First-principles data

At the SCAN level, the (010) face of AlInN2 [Cm] (8.3 Å thick layer) shows an ionization potential of 5.48 eV.
According to HSE06@PBE, the (111) face of antifluorite Li2Te (14.9 Å thick layer) has an ionization potential of 4.91 eV.
According to DFT-PBEsol, the (110) face of chalcopyrite CdGeP2 [I-42d] (8.1 Å thick layer) has an ionization potential of 5.34 eV.
According to DFT-PBE, the (001) surface of rock-salt ZnO [Fm-3m] (13.0 Å film) has an ionization potential of 5.20 eV. Experimentally, ZnO (P63mc) has an ionisation energy of 7.82 eV (photoemission threshold).
According to WC, the (100) face of Cd3SeTe2 [Imm2] (4.5 Å thick layer) has an ionization potential of 5.53 eV.
According to DFT (r2SCAN), the (11-20) face of MgCaGe2Si2 [R3m] (3.8 Å thick layer) has an ionization potential of 4.08 eV.
At the DFT-PBE level, the (100) surface of Sc3In2AlN6 [C2/m] (6.8 Å film) shows an ionization potential of 3.80 eV.
According to PBEsol+D3(BJ), a two-dimensional (2D) nanosheet of Ga2In2Se3Te [Pm] (2-layer) (remark: doubtful) has an ionization potential of 5.14 eV.
At the r2SCAN+rVV10 level, a two-dimensional (2D) nanosheet of SnGe3S2Se2 [Pm] (2-layer) (remark: doubtful) shows an ionization potential of 5.11 eV.
According to DFT-PBEsol, the (10-10) surface of 2H-SiC [P63mc] (5.3 Å film, hydrogen-capped) has an ionization potential of 5.07 eV.
At the DFT (r2SCAN) level, a two-dimensional (2D) nanosheet of MoAsF [R3m] (2-layer) (remark: doubtful) shows an ionization potential of 5.98 eV.
At the r2SCANh level, the (010) face of VTaO5 [P21/m] (9.3 Å thick layer) shows an ionization potential of 7.20 eV.
At the HSE06@PBE level, the (11-20) face of BiNaS2 [R-3m] (8.1 Å thick layer) shows an ionization potential of 5.23 eV.
At the DFT-PBE level, the (110) surface of orthorhombic CrVO4 [Cmcm] (13.9 Å film) shows an ionization potential of 4.98 eV.
At the RPBE level, a two-dimensional (2D) nanosheet of SnHf2SO5 (remark: doubtful) shows an ionization potential of 5.56 eV.
At the DFT (LDA) level, a sheet of InGaS2 [R3m] (2 layers) (remark: doubtful) shows an ionization potential of 6.36 eV.